Calculated properties

formula & space group & method & result \\
\hline
Cu2 Pd1 Pt1 Sc4 & R-3m & r2SCAN & calculated band gap 0.00 eV \\
Cs3AuO2 & P21/c & r2SCAN+rVV10 & energy of formation -1.18 eV per atom \\
Li2 O8 P2 W1 & P21/c & r2SCAN+U & Curie temperature 9.1 K; mean field temperature 12 K; Curie Weiss temperature 12 K; magnon bandwidth 4.6 meV; spin wave stiffness 17 meV Å²; exchange stiffness 0.09 pJ/m \\
Ir7 Mg4 Sb6 & Im-3m & r2SCAN & permittivity at 633 nm (ε1) 14; permittivity at 633 nm (ε2) 21 \\
Mg5Au4Ga & P4/mmm & r2SCAN & interband ε2 (3 eV) 3.4; interband ε2 (5 eV) 2.6 \\
Nb2 W1 & I4/mmm & r2SCAN & volume 17.2 Å³ per atom \\
Cr1 Fe3 Mo2 & R-3m & r2SCAN & log moment slope with log volume 2.53; hydrostatic bulk modulus 173 GPa \\
Ga4 Ir1 Rh1 Y2 & Amm2 & r2SCAN & energy of formation -0.84 eV per atom \\